{"formula": "hexagonal SiC (silicon carbide)", "sg": "P63mc", "case": "P_Si at the (4,1) SF on (0001), charge state +1 in 4H, measured from its bulk cubic site on whichever side of the polar fault is lower in energy, Zhdanov numbers listed towards the Si-terminated face", "xc": "r²SCAN (VASP)", "remark": "not checked against measurements; uncertain by about 0.005 eV from the potential step across the fault", "segregation energy in a cubic-stacked layer 0.3 Å from the fault centre towards the cation face [eV]": 0.101, "relative defect energy ΔE at a cubic (k) site 2.2 Å from the fault mid-plane towards the anion-polar face [eV]": 0.036, "site energy ΔE in a hexagonal (h) stacking environment, 2.8 Å from the centre of the planar defect towards the cation-terminated face [eV]": 0.177, "relative defect energy ΔE at a cubic (k) site 4.7 Å from the fault mid-plane towards the anion-polar face [eV]": -0.003, "site energy ΔE in a hexagonal (h) stacking environment, 10.4 Å from the centre of the planar defect towards the cation-terminated face [eV]": 0.114}
{"formula": "C2H2 adsorbed on the Ir (211) facet", "xc": "optB88-vdW//rev-vdW-DF2", "remark": "the same calculation in rev-vdW-DF2 missed its lab check on binding energies", "harmonic Gibbs free energy of adsorption at 10 Pa and 200 °C [eV]": -1.92, "harmonic Gibbs free energy of adsorption at 10 Pa and 300 °C [eV]": -1.65, "harmonic Gibbs free energy of adsorption at 10 Pa and 400 °C [eV]": -1.39}
{"formula": "Si at the Σ3 (112)[1-10] symmetric tilt grain boundary in fcc Rh", "case": "substituting for Rh, 1.41 solute atoms per nm²", "xc": "DFT (r2SCAN)", "d_min(Si-Rh) [Å]": 2.51, "net Bader charge of the Si solute atom [e]": 0.74, "segregation-induced normal expansion of the grain boundary, relative to the undecorated boundary [Å]": -0.03}
{"formula": "polar orthorhombic (Pca21) HfO2 with Si on 3.12% of the cation sites and Sn on 3.12% of the cation sites", "case": "stress-free, one quasi-random Hf30SiSnO64 cell, single domain, axis 1 the long one and 3 along the polarization as counted from fluorite", "xc": "DFT (r2SCAN)", "remark": "not checked against measurements", "d33 [pm/V]": -2.7, "d31 [pm/V]": -8.8, "d32 [pm/V]": -1.3, "d15 [pm/V]": -9.2, "d24 [pm/V]": 9.5, "effective piezoelectric coefficient d33,f of a clamped film along c [pm/V]": -4.60}
{"formula": "Mg-decorated (001) Σ5 twist GB in BCC Mo", "case": "solute in place of Mo, solute density per area 2.01 nm⁻²", "xc": "DFT (r2SCAN)", "d_min(Mg-Mo) [Å]": 2.74, "net Bader charge of the Mg solute atom [e]": 1.56, "segregation-induced normal expansion of the grain boundary, relative to the undecorated boundary [Å]": 0.05}
{"formula": "CH3NC* on the Ni-terminated δ-Ni2Si(100) surface (axes b < a < c)", "xc": "RPBE//rev-vdW-DF2", "remark": "the same calculation in rev-vdW-DF2 missed its lab check", "reaction energy to form it from the gases CH4, NH3 and H2 [eV]": 3.26}
{"formula": "hexagonal TaSi2 (tantalum disilicide)", "sg": "P6222", "case": "solute Ti atoms, chemical potentials bounded by the elemental phases or spontaneous vacancy formation, competing compounds not considered", "xc": "DFT (r2SCAN)", "remark": "this method missed its lab check; this route is in doubt", "equilibrium activation energy for diffusion by the Ta vacancy mechanism, relative to its most stable site (Ta-rich limit) [eV]": 9.07, "equilibrium activation energy for diffusion by the Ta vacancy mechanism, relative to its most stable site (Si-rich limit) [eV]": 7.70}
{"formula": "partially F-substituted Si(110):H (one H per top Si atom, 9.6 H nm⁻² exchanged for F)", "case": "surface area of 1.25 nm² per cell", "xc": "HSE06//r²SCAN+rVV10", "remark": "r2SCAN+rVV10 missed its lab check on level shifts", "ΔE_vac vs. the unmodified surface (referenced to the potential deep in the slab) [eV]": 1.85}
{"formula": "the gas-phase dissociative ionization e⁻ + Si(CF3)Cl → SiCl + CF3⁺ + 2 e⁻", "xc": "PBE0-D3(BJ)//ωB97X-D3(BJ)", "remark": "not checked against measurements", "reaction threshold energy from thermochemistry at 0 K [eV]": 11.82}
{"formula": "near-interface Si dangling bond with three Si back-bonds at HfO2/Si(001)", "case": "0.7 Å into the Si from interface 2, the lower (001) face of Si against HfO2, total charge 0, reaction: Si• + H2 → Si-H + H", "xc": "DFT (r2SCAN)", "remark": "one path at one site in one model; the released atom ends up bonded, not free; the same calculation in HSE06 missed its lab check", "initial-state energy on the reaction path, measured from the bare neutral dangling bond and isolated H2 [eV]": 0.00, "apparent activation energy relative to the separated neutral dangling bond and gas-phase H2 [eV]": 0.88, "final-state energy relative to the isolated neutral dangling bond and gas-phase H2 [eV]": -0.06, "reaction energy at infinite separation of reactants and products [eV]": 1.23}
{"formula": "amorphous HfO2 surface bearing 6.7 OH groups per nm²", "case": "reaction O-H* + PCl3 → O-PCl2* + HCl, 10 Pa gas pressure, 1.19 nm² cell", "xc": "transition-state theory on HSE06-D3(BJ)//r²SCAN+rVV10", "remark": "r2SCAN+rVV10 missed its lab check on sticking probabilities; one patch of a glass that a learned potential made; other bonds change too; with estimated vibrations", "log10 of the rate constant from the adsorbed state in s⁻¹ at 250 °C": 4.8}
{"formula": "In2O3 in the amorphous state", "case": "O atom (bonded to 3 In; 3.11 Å from the defect) at interstitial H (charge +1; as a hydroxyl; nearest metals In at 2.7 Å, In at 2.8 Å, In at 3.1 Å, In at 3.2 Å and In at 3.2 Å)", "xc": "DFT (r2SCAN)", "remark": "not checked against measurements; a learned potential made the glass; includes a lasting rearrangement of the glass; without the cell's charged background, about 0.2 eV higher per unit of positive charge; with the core hole its sign may differ", "O 1s BE shift (initial state only) vs. mean O BE of the defect-free film [eV]": -0.30, "change in the atom's initial-state O 1s binding energy on introducing the defect [eV]": -0.09}